Simulation summary

Calculations on a surface N atom (bonded to 5 Ti, and to Al of the adsorbate; level with the adsorbate-free surface's top heavy atom) beside intact adsorbed AlHMe2 on bare (100) face of TiN (coverage 0.86 per nm²) with r2SCAN ΔSCF on r2SCAN+rVV10 geometries (remark: its lab check passed, but had no case like this) yield a core-level N 1s binding energy (from the Fermi level, calibrated to one measured line) of 397.18 eV, a core-level N 1s binding-energy shift (relative to the substrate's own line) of -0.04 eV, an initial-state part of the N 1s shift (relative to the substrate's own line) of -0.17 eV and a final-state (screening) part of the N 1s shift (relative to the substrate's own line) of 0.13 eV. Calculations on a sulfur substitutional on oxygen in β-Ga2O3 (No. 12) (on the O site with 3 Ga neighbours at a mean 1.91 Å, net spin 1 μB at charge +3 and 0 μB at charge +2) with DD-r2SCAN (remark: one charge is never the lowest (negative U); the host also self-traps holes; such barriers missed their lab check, and real ones can be far lower) yield a classical capture barrier from the configuration-coordinate curves (hole capture at charge +2) of 0.00 eV and a Marcus capture barrier (hole capture at charge +2) of 0.00 eV. Calculations on a Si dangling bond (backed by three Si, a centre of the Pb family) near the interface of Si(001)/SiO2 system (0.9 Å into the Si from interface 1, total charge 0, reaction: Si-F + H2O → Si-OH + HF) with DFT-HSE06 (remark: one path at one site in one model; not checked against measurements) yield an energy of the transition state relative to the neutral passivated site alone and H2O in the gas of 1.33 eV. Calculations on nitrogen vacancy near the Al2O3/Al0.25Ga0.75N(0001) interface (0.9 Å into the Al0.25Ga0.75N from interface 2, the N face, (000-1), of Al0.25Ga0.75N against Al2O3, total charge +2, reaction: H in the N vacancy → the vacancy + H on a nearby anion) with HSE06 + transition-state theory with a kT/h prefactor (remark: one path at one site in one model; not checked against measurements) yield a log10 of the zero-point-corrected forward rate per second (at 125 °C) of -11.6 and a log10 of the zero-point-corrected forward rate per second (at 400 °C) of -1.3.